DFT results

When the rhodium interstitial (Rh_i) in β-Si3N4 [P63/m, no. 176] (charge +2, spin 1/2, about Ci symmetry, nucleus: N with 3 Si at 1.78 to 1.80 Å and 1 Rh at 2.29 Å, 2.29 Å from the atom with the most spin, mean of 2 alike, the lower in isotropic coupling's size of 2 such) is calculated with DFT-HSE06, the a_iso(¹⁴N) is 3.07 MHz, the ¹⁴N anisotropic hyperfine constant b (A∥ = a + 2b) is 0.52 MHz, the spin-up minus spin-down electron count in the atom's Voronoi cell is 0.004 electrons, the net s-electron spin within the atom's projector augmented-wave sphere is 0.001 electrons and the p-projected spin magnetization within the atom's PAW sphere is 0.002 electrons.
We ran DD-PBE0 on HSE06 geometries on K on Ga's site in wurtzite GaN [P63mc] (charge 0, spin 1, about Cs symmetry, nucleus: N with 4 Ga at 1.93 to 1.96 Å, 2.83 Å from the atom with the most spin, mean of 2 alike) and found that its a_iso(¹⁴N) is 2.59 MHz, its ¹⁴N anisotropic hyperfine constant b (A∥ = a + 2b) is 1.40 MHz, its ¹⁴N nuclear quadrupole coupling constant is -0.16 MHz and its spin-up minus spin-down electron count in the atom's Voronoi cell is 0.049 electrons.
We ran PBEsol on HSE06 geometries on the vacancy–carbon complex (V_B–C_B) in cubic BN [F-43m, no. 216] (charge -1, spin 1/2, about Cs symmetry, nucleus: N with 4 B at 1.56 to 1.59 Å, 2.44 Å from the atom with the most spin, mean of 2 alike) and found that its a_iso(¹⁴N) is 5.97 MHz, its ¹⁴N anisotropic hyperfine constant b (A∥ = a + 2b) is 2.15 MHz, its ¹⁴N nuclear quadrupole coupling constant is 0.04 MHz and its spin-up minus spin-down electron count in the atom's Voronoi cell is 0.035 electrons.
When Mg on Al's site next to Mg on Al's site in wurtzite AlN [P63mc] (charge 0, spin 1, about Cs symmetry, nucleus: N with 3 Al at 1.91 Å and 1 Mg at 2.29 Å, 3.2 Å from the atom with the most spin) is calculated with r²SCAN on HSE06 geometries (remark: in a test radical the isotropic part was over 25% off the all-electron value), the a_iso(¹⁴N) is 15.8 MHz and the ¹⁴N anisotropic hyperfine constant b (A∥ = a + 2b) is 13.4 MHz.